Simulation summary

PbRaSO6 in P312 by DFT-r2SCAN -> density 6.791 g/cm³, mean distance to the nearest neighbour 1.864 Å, lattice constant a 5.233 Å, lattice constant c 5.786 Å, mean distance from the S site to its 6 nearest neighbours 1.692 Å